Simulation summary

compound  symmetry  system  theory  result
Ti6SnBi  Pm-3  119Sn Mössbauer spectrum  DFT (r2SCAN)  isomer shift against CaSnO3 or SnO2 (Sn) 1.46 mm/s; quadrupole splitting (Sn) 0.00 mm/s
Li1 Na3 O6 Sn2  No. 12  Sn-119 Moessbauer spectrometry  DFT (r2SCAN)  isomer shift against CaSnO3 or SnO2 (Sn) 0.24 mm/s; quadrupole splitting (Sn) -0.31 mm/s; field gradient Vzz (Sn) 3.66 ×10²¹ V/m²; field gradient's asymmetry (Sn) 0.17
Br8 Mg3 Sn1  No. 166  Sn-119 Moessbauer spectrometry  r²SCAN+rVV10  isomer shift against CaSnO3 or SnO2 (Sn) 4.32 mm/s; quadrupole splitting (Sn) -0.20 mm/s; field gradient Vzz (Sn) 2.36 ×10²¹ V/m²; field gradient's asymmetry (Sn) 0.00
Mg14NiSn  Amm2  119Sn Mössbauer spectrum  DFT (r2SCAN)  isomer shift against CaSnO3 or SnO2 (Sn) 2.19 mm/s; quadrupole splitting (Sn) -0.50 mm/s; field gradient Vzz (Sn) 5.94 ×10²¹ V/m²; field gradient's asymmetry (Sn) 0.22
Au3 Ba2 Sn1  No. 44  Sn-119 Moessbauer spectrometry  DFT (r2SCAN)  isomer shift against CaSnO3 or SnO2 (Sn) 1.98 mm/s; quadrupole splitting (Sn) 0.55 mm/s; field gradient Vzz (Sn) -6.37 ×10²¹ V/m²; field gradient's asymmetry (Sn) 0.52
I6 In2 Sn1 Tl2  No. 12  Sn-119 Moessbauer spectrometry  r²SCAN+rVV10  isomer shift against CaSnO3 or SnO2 (Sn) 4.02 mm/s; quadrupole splitting (Sn) -0.09 mm/s; field gradient Vzz (Sn) 1.04 ×10²¹ V/m²; field gradient's asymmetry (Sn) 0.49
Li2 O4 Rb2 Sn1  No. 12  Sn-119 Moessbauer spectrometry  DFT (r2SCAN)  isomer shift against CaSnO3 or SnO2 (Sn) 0.38 mm/s; quadrupole splitting (Sn) 1.06 mm/s; field gradient Vzz (Sn) 11.1 ×10²¹ V/m²; field gradient's asymmetry (Sn) 1
Ba3 Mo1 O9 Sn2  No. 12  Sn-119 Moessbauer spectrometry  DFT (r2SCAN)  isomer shift against CaSnO3 or SnO2 (Sn) 0.03 mm/s; quadrupole splitting (Sn) 0.15 mm/s; field gradient Vzz (Sn) -1.85 ×10²¹ V/m²; field gradient's asymmetry (Sn) 0.07
Bi4 Sc5 Sn1  No. 87  Sn-119 Moessbauer spectrometry  r²SCAN+rVV10  isomer shift against CaSnO3 or SnO2 (Sn) 1.95 mm/s; quadrupole splitting (Sn) -0.16 mm/s; field gradient Vzz (Sn) 1.91 ×10²¹ V/m²; field gradient's asymmetry (Sn) 0.00
Ge4 La2 Pt3 Sn1  No. 115  Sn-119 Moessbauer spectrometry  DFT (r2SCAN)  isomer shift against CaSnO3 or SnO2 (Sn) 2.07 mm/s; quadrupole splitting (Sn) 1.49 mm/s; field gradient Vzz (Sn) -18.0 ×10²¹ V/m²; field gradient's asymmetry (Sn) 0.00
Ba1 La5 Sn3  No. 193  Sn-119 Moessbauer spectrometry  DFT (r2SCAN)  isomer shift against CaSnO3 or SnO2 (Sn) 1.85 mm/s; quadrupole splitting (Sn) 0.33 mm/s; field gradient Vzz (Sn) -3.57 ×10²¹ V/m²; field gradient's asymmetry (Sn) 0.91
Al1 Pd8 Sn2  No. 71  Sn-119 Moessbauer spectrometry  DFT (r2SCAN)  isomer shift against CaSnO3 or SnO2 (Sn) 1.56 mm/s; quadrupole splitting (Sn) 0.35 mm/s; field gradient Vzz (Sn) -4.19 ×10²¹ V/m²; field gradient's asymmetry (Sn) 0.02
Cu2HgSnTe2Se2  Fmm2  119Sn Mössbauer spectrum  r²SCAN+rVV10  isomer shift against CaSnO3 or SnO2 (Sn) 2.01 mm/s; quadrupole splitting (Sn) -0.21 mm/s; field gradient Vzz (Sn) 2.50 ×10²¹ V/m²; field gradient's asymmetry (Sn) 0.02
In2 La3 Pd3 Sn1  No. 38  Sn-119 Moessbauer spectrometry  DFT (r2SCAN)  isomer shift against CaSnO3 or SnO2 (Sn) 1.81 mm/s; quadrupole splitting (Sn) -0.98 mm/s; field gradient Vzz (Sn) 11.5 ×10²¹ V/m²; field gradient's asymmetry (Sn) 0.40
ScRu2Sn  Fm-3m  119Sn Mössbauer spectrum  DFT (r2SCAN)  isomer shift against CaSnO3 or SnO2 (Sn) 1.27 mm/s; quadrupole splitting (Sn) 0.00 mm/s
Ga1 In1 Sn1 Y1  No. 47  Sn-119 Moessbauer spectrometry  DFT (r2SCAN)  isomer shift against CaSnO3 or SnO2 (Sn) 2.18 mm/s; quadrupole splitting (Sn) -1.23 mm/s; field gradient Vzz (Sn) 14.9 ×10²¹ V/m²; field gradient's asymmetry (Sn) 0.02
Hf5Sn3S  P63/mcm  119Sn Mössbauer spectrum  DFT (r2SCAN)  isomer shift against CaSnO3 or SnO2 (Sn) 1.60 mm/s; quadrupole splitting (Sn) -1.06 mm/s; field gradient Vzz (Sn) 12.2 ×10²¹ V/m²; field gradient's asymmetry (Sn) 0.56
VSnSb  Fddd  119Sn Mössbauer spectrum  DFT (r2SCAN)  isomer shift against CaSnO3 or SnO2 (Sn) 2.15 mm/s; quadrupole splitting (Sn) 1.78 mm/s; field gradient Vzz (Sn) -21.2 ×10²¹ V/m²; field gradient's asymmetry (Sn) 0.23
Ag2 La5 Sn1  No. 140  Sn-119 Moessbauer spectrometry  DFT (r2SCAN)  isomer shift against CaSnO3 or SnO2 (Sn) 1.81 mm/s; quadrupole splitting (Sn) 0.58 mm/s; field gradient Vzz (Sn) -6.96 ×10²¹ V/m²; field gradient's asymmetry (Sn) 0.00
Mg1 Sn2 Y2  No. 127  Sn-119 Moessbauer spectrometry  DFT (r2SCAN)  isomer shift against CaSnO3 or SnO2 (Sn) 1.83 mm/s; quadrupole splitting (Sn) -1.38 mm/s; field gradient Vzz (Sn) 14.8 ×10²¹ V/m²; field gradient's asymmetry (Sn) 0.89
Hf3 N2 Sn1  No. 194  Sn-119 Moessbauer spectrometry  DFT (r2SCAN)  isomer shift against CaSnO3 or SnO2 (Sn) 1.95 mm/s; quadrupole splitting (Sn) 2.10 mm/s; field gradient Vzz (Sn) -25.4 ×10²¹ V/m²; field gradient's asymmetry (Sn) 0.00
Rh3InSnSe2  R-3m  119Sn Mössbauer spectrum  DFT (r2SCAN)  isomer shift against CaSnO3 or SnO2 (Sn) 2.10 mm/s; quadrupole splitting (Sn) 2.28 mm/s; field gradient Vzz (Sn) -27.5 ×10²¹ V/m²; field gradient's asymmetry (Sn) 0.00
Fe2 Sn1 Ti1  No. 123  Sn-119 Moessbauer spectrometry  DFT (r2SCAN)  isomer shift against CaSnO3 or SnO2 (Sn) 1.55 mm/s; quadrupole splitting (Sn) -0.81 mm/s; field gradient Vzz (Sn) 9.80 ×10²¹ V/m²; field gradient's asymmetry (Sn) 0.00
Cs1 Ga1 S4 Sn1  No. 11  Sn-119 Moessbauer spectrometry  r²SCAN+rVV10  isomer shift against CaSnO3 or SnO2 (Sn) 1.32 mm/s; quadrupole splitting (Sn) 0.77 mm/s; field gradient Vzz (Sn) -8.96 ×10²¹ V/m²; field gradient's asymmetry (Sn) 0.46
SnSi7N10  Pc  119Sn Mössbauer spectrum  DFT (r2SCAN)  isomer shift against CaSnO3 or SnO2 (Sn) 3.68 mm/s; quadrupole splitting (Sn) 2.40 mm/s; field gradient Vzz (Sn) -28.4 ×10²¹ V/m²; field gradient's asymmetry (Sn) 0.33
Hf1 Na2 Se4 Sn1  No. 10  Sn-119 Moessbauer spectrometry  r²SCAN+rVV10  isomer shift against CaSnO3 or SnO2 (Sn) 3.77 mm/s; quadrupole splitting (Sn) -0.21 mm/s; field gradient Vzz (Sn) 2.50 ×10²¹ V/m²; field gradient's asymmetry (Sn) 0.07
In2 Sn1 Zr9  No. 123  Sn-119 Moessbauer spectrometry  DFT (r2SCAN)  isomer shift against CaSnO3 or SnO2 (Sn) 1.48 mm/s; quadrupole splitting (Sn) -0.04 mm/s; field gradient Vzz (Sn) 0.50 ×10²¹ V/m²; field gradient's asymmetry (Sn) 0.00
Au1 Ca1 Sn1 Zn2  No. 107  Sn-119 Moessbauer spectrometry  DFT (r2SCAN)  isomer shift against CaSnO3 or SnO2 (Sn) 1.90 mm/s; quadrupole splitting (Sn) -0.40 mm/s; field gradient Vzz (Sn) 4.86 ×10²¹ V/m²; field gradient's asymmetry (Sn) 0.00
Ca2 Ir1 O6 Sn1  No. 14  Sn-119 Moessbauer spectrometry  DFT (r2SCAN)  isomer shift against CaSnO3 or SnO2 (Sn) 0.23 mm/s; quadrupole splitting (Sn) 0.34 mm/s; field gradient Vzz (Sn) -3.67 ×10²¹ V/m²; field gradient's asymmetry (Sn) 0.82
Pb3 Sn1 Zr5  No. 193  Sn-119 Moessbauer spectrometry  DFT (r2SCAN)  isomer shift against CaSnO3 or SnO2 (Sn) 1.89 mm/s; quadrupole splitting (Sn) -1.47 mm/s; field gradient Vzz (Sn) 17.8 ×10²¹ V/m²; field gradient's asymmetry (Sn) 0.00
Al2 Si1 Sn1 Y2  No. 38  Sn-119 Moessbauer spectrometry  DFT (r2SCAN)  isomer shift against CaSnO3 or SnO2 (Sn) 1.86 mm/s; quadrupole splitting (Sn) 0.92 mm/s; field gradient Vzz (Sn) 9.68 ×10²¹ V/m²; field gradient's asymmetry (Sn) 0.98
K3 Sc3 Se8 Sn1  No. 166  Sn-119 Moessbauer spectrometry  r²SCAN+rVV10  isomer shift against CaSnO3 or SnO2 (Sn) 1.36 mm/s; quadrupole splitting (Sn) 0.15 mm/s; field gradient Vzz (Sn) -1.78 ×10²¹ V/m²; field gradient's asymmetry (Sn) 0.00